Computed values

Q: What does PBEsol give for the neutral phosphorus vacancy (V_P) (site 4 of 4) in ordered InP₀.₅As₀.₂₅Sb₀.₂₅ [Pm] (32-atom simulation cell) (remark: doubtful)?
A: The net spin moment of the cell is 0.332 μB and the largest spin moment on one atom is 0.026 μB.

Q: What does r²SCAN+D3(BJ) give for a neutral Sr interstitial in SrMg2Ti2O7 [Imm2] (24-atom cell) (remark: doubtful: the moment doesn't fit the electron count, so bands are partly filled on this k-mesh)?
A: The net spin moment of the cell is 1.25 μB and the largest spin moment on one atom is 0.344 μB.

Task: estimate the r2SCAN result for a phosphorus substitutional on oxygen (P_O) in wurtzite beryllium oxide [P6₃mc] (6.25% P substitution).
Answer: net spin moment of the cell 1 μB and largest spin moment on one atom 0.310 μB

Task: estimate the r2SCAN result for a neutral gallium antisite on the phosphorus site (Ga_P) in ordered Ga₀.₂₅Al₀.₇₅P₀.₂₅As₀.₇₅ [Amm2] (64-atom simulation cell).
Answer: net spin moment of the cell 2 μB and largest spin moment on one atom 0.284 μB

Task: estimate the HSE06 result for a bismuth substitutional on selenium (Bi_Se) (site 1 of 6) in TaMo₃Se₆Te₂ [P3m1] (1 in every 18 substituted) (remark: doubtful: the run may have ended in a false, metastable or unconverged electronic or spin state).
Answer: net spin moment of the cell 1.075 μB and largest spin moment on one atom 0.141 μB

Task: estimate the r2SCAN result for a neutral Ta vacancy (site 2 of 2) in YScTa2O8 [P2] (24-atom cell).
Answer: net spin moment of the cell 5 μB and largest spin moment on one atom 1.223 μB

Q: What does optB88-vdW give for a bismuth substitutional on sulfur (Bi_S) (6-fold site) in RaMg₂S₃ [Immm] (1 in every 27 substituted)?
A: The net spin moment of the cell is 0.999 μB and the largest spin moment on one atom is 0.459 μB.

Task: estimate the PBEsol result for the neutral magnesium vacancy (V_Mg) (site 2 of 2) in Mg₂HfSnO₆ [R3] (40-atom simulation cell).
Answer: net spin moment of the cell 2 μB and largest spin moment on one atom 0.286 μB

Q: What does PBEsol+SOC give for a neutral Si vacancy (site 2 of 2) in SiO2 [Pmma] (36-atom cell)?
A: The net spin moment of the cell is 3.998 μB, the largest spin moment on one atom is 0.734 μB and the largest orbital moment on one atom, in size is 0.004 μB.

Q: What does r²SCAN+rVV10 give for the neutral fluorine vacancy (V_F) (next to 1 Cr) in Ag₂CrGaF₈ [Cmmm] (24-atom simulation cell)?
A: The net spin moment of the cell is 7 μB and the largest spin moment on one atom is 3.132 μB.

Task: estimate the optB88-vdW result for the neutral strontium vacancy (V_Sr) in Sr₂FeAlO₆ [P4/mmm] (40-atom simulation cell) (remark: doubtful).
Answer: net spin moment of the cell 14.87 μB

Q: What does BEEF-vdW give for I substituting for S (site 2 of 2) in a sheet of W3MoS4Te4 (1 in 12) (remark: doubtful)?
A: The net spin moment of the cell is 0.492 μB and the largest spin moment on one atom is 0.129 μB.

Q: What does r²SCAN+D3(BJ) give for As substituting for O (site 5 of 5) in monoclinic Y2O3 [C2/m] (1 in 18)?
A: The net spin moment of the cell is 1 μB and the largest spin moment on one atom is 0.435 μB.

Task: estimate the MS0 result for a bismuth substitutional on platinum (Bi_Pt) in Rb₂PtTe₂ [C2/m] (1 in every 7 substituted).
Answer: net spin moment of the cell 1 μB and largest spin moment on one atom 0.239 μB

Q: What does r²SCAN+D3(BJ)-ATM give for a gallium substitutional on zinc (Ga_Zn) (site 2 of 4) in ordered Cd₀.₃₇₅Hg₀.₁₂₅Zn₀.₅Te [R3m] (1 in every 12 substituted) (remark: doubtful: the moment doesn't fit the electron count, so bands are partly filled on this k-mesh)?
A: The net spin moment of the cell is 0.875 μB and the largest spin moment on one atom is 0.187 μB.

Q: What does PBEsol give for a nitrogen substitutional on oxygen (N_O) (site 2 of 2) in CuAsO₄ [C2/c] (6.25% N substitution)?
A: The net spin moment of the cell is 1 μB and the largest spin moment on one atom is 0.626 μB.

Q: What does PBEsol give for the neutral platinum vacancy (V_Pt) in Co₄PtNi [P6/mmm] (36-atom simulation cell) (remark: doubtful)?
A: The net spin moment of the cell is 47.77 μB.

Task: estimate the rSCAN result for a ruthenium substitutional on tantalum (Ru_Ta) (site 1 of 2) in beta-bismuth tantalate (1 in every 4 substituted).
Answer: net spin moment of the cell 3 μB

Task: estimate the r²SCAN+rVV10 result for a nickel substitutional on iron (Ni_Fe) (site 1 of 2) in Rb₄K₂Fe₂O₅ [Cm] (1 in every 4 substituted).
Answer: net spin moment of the cell 2 μB and largest spin moment on one atom 3.238 μB

Task: estimate the r2SCAN result for a neutral Na-on-Fe antisite in NaAcFeH6 [P3m1] (54-atom cell).
Answer: net spin moment of the cell 1 μB and largest spin moment on one atom 0.348 μB

Task: estimate the optPBE-vdW result for a selenium substitutional on oxygen (Se_O) in lithium cuprate [C2/m] (1 in every 12 substituted) (remark: doubtful: the moment doesn't fit the electron count, so bands are partly filled on this k-mesh).
Answer: net spin moment of the cell 5.121 μB and largest spin moment on one atom 0.534 μB

Task: estimate the r2SCAN result for Bi substituting for Sn in Rb2Sn2O3 [R-3m] (25% Bi).
Answer: net spin moment of the cell 0.904 μB and largest spin moment on one atom 0.165 μB

Task: estimate the PBEsol result for Cu substituting for Si in reidite (ZrSiO4) [I41/a] (1 in 4).
Answer: net spin moment of the cell 1 μB and largest spin moment on one atom 0.293 μB

Task: estimate the PBEsol result for a phosphorus substitutional on oxygen (P_O) (4-fold site) in La₂MoO₆ [I4₁/acd] (1 in every 24 substituted) (remark: doubtful).
Answer: net spin moment of the cell 0.232 μB and largest spin moment on one atom 0.032 μB